1. zincblende BN, N on the B site, charge -1, spin 1/2, about Cs symmetry, nucleus: B with 4 N at 1.54 to 1.56 Å, 4.23 Å from the atom with the most spin, mean of 2 alike: DFT-HSE06 quadrupole coupling eQVzz/h of ¹¹B 0.16 MHz, net spin on the atom (in its Voronoi cell) 0.004 electrons, net s spin on the atom (in its PAW sphere) 0.001 electrons, net p spin on the atom (in its PAW sphere) 0.001 electrons